DFT (r2SCAN) gives MnPd₅ (space group P6̄2m, No. 189) (remark: not the ground state) a theoretical density of 10.86 g cm⁻³, an avg. NN distance r_NN of 2.761 Å, a lattice parameter a of 4.799 Å, a lattice parameter c of 4.502 Å and a mean distance d_avg of the 12 nearest atoms from the Mn site of 2.766 Å.
PET-MAD-S 1.6 (machine-learned potential) gives CsYTe2 (space group P63/mmc) a volume per atom of 39.5 Å3/atom.
DFT (r2SCAN) predicts that RbInSbH (space group P3m1, No. 156) has an electron effective mass of 0.08 m0.
LAK gives CdSnTeO₆ (space group P312, No. 149) an electron effective mass of 0.27 m0.
DFT-PBEsol gives Pb₃ZnSTe₃ (space group R3m, No. 160) a single-crystal elastic constant C44 of 18.93 GPa, a polycrystalline Poisson's ratio ν (Hill average) of 0.384, a longitudinal wave velocity of the polycrystalline aggregate of 2.942 km s⁻¹, a polycrystalline transverse sound velocity of 1.277 km s⁻¹ and a Θ_D (elastic) of 140.6 K.
hybrid DFT (HSE06) gives Zn2PbO4 (space group Fd-3m) a calculated E_g^dir of 1.079 eV, a modulus of rigidity (Hill average) of 45.21 GPa, a Hill Young's modulus E_H of 123.7 GPa, a single-crystal elastic constant C11 of 182.8 GPa, a single-crystal elastic constant C12 of 142.4 GPa and a single-crystal elastic constant C44 of 76.96 GPa.
hybrid DFT (HSE06) predicts that Cd₂Hg₂ZnSe₅ (space group R3m, No. 160) ((101̄0)-plane biaxial strain: -1.2%) has a calculated energy gap of 0.59 eV.
MACE-MPA-0 (machine-learned potential) gives Mg₂CdZnSe₄ (space group P4̄m2, No. 115) a formation energy of -0.96 eV per atom.